Task: estimate the r2SCAN result for As1 Bi1 C2 Hf4 (space group P-6m2).
Answer: absorption of a small sphere in water (400 to 700 nm) 20 μm²/μm³ and absorption of a small sphere in water (700 to 1350 nm) 4.9 μm²/μm³

Q: What does r2SCAN give for Ir1 La4 Sn8 (space group Pmm2)?
A: The energy of formation is -0.7 eV per atom.

Task: estimate the r2SCAN result for Ru2 Sc3 Sn1 (space group P4/mmm).
Answer: colour CIELAB (L*) 76, colour CIELAB (a*) 3, colour CIELAB (b*) 3 and colour CIELAB (C*) 4

Q: What does r2SCAN give for Pb2ZnF6 (space group P42/ncm)?
A: The energy above hull is 0.0 meV/atom, the cohesive energy is 3.95 eV/atom, the density is 7.76 g/cm³ and the formation energy with spin-orbit coupling is -2.491 eV/atom.

Task: estimate the r2SCAN result for Y6SnAs3S2 (space group C2/m).
Answer: energy of formation -1.8 eV per atom

Q: What does r2SCAN give for Au1 In1 La2 (space group Fm-3m)?
A: The energy of formation is -0.7 eV per atom.

Task: estimate the r2SCAN result for Mo3PtGaN (space group P213).
Answer: shear modulus 113 GPa, Young's modulus 299 GPa, Poisson ratio 0.32, density 11.8 g/cm³, hydrostatic bulk modulus 275 GPa and universal anisotropy index 0.07

Task: estimate the r2SCAN+rVV10 result for Bi5 La3 Y1 (space group P6<sub>3</sub>/mcm).
Answer: mean Bader charge (La) 1.46 e, mean Bader charge (Y) 1.51 e and mean Bader charge (Bi) -1.18 e

Q: What does r2SCAN give for Mn4 Sb12 Sr1 (space group Im-3)?
A: The states at the Fermi level per eV per atom of its element (Sr 4d) is 0.33, the states at the Fermi level per eV per atom of its element (Mn 3d) is 0.53, the states at the Fermi level per eV per atom of its element (Sb 5s) is 0.039 and the states at the Fermi level per eV per atom of its element (Sb 5p) is 0.31.

Q: What does r2SCAN give for Ga1 La1 Pt2 Si1 (space group P4/nmm)?
A: The states at Fermi level with spin-orbit coupling is 0.49 per eV per atom.

Q: What does HSE06 give for In3 Na4 S8 Sc1 (space group R-3m)?
A: The computed band gap with spin-orbit coupling is 2.60 eV.

Task: estimate the r2SCAN result for WIrZn (space group P4/nmm).
Answer: absorption of a small sphere in water (400 to 700 nm) 8.6 μm²/μm³ and absorption of a small sphere in water (700 to 1350 nm) 4.2 μm²/μm³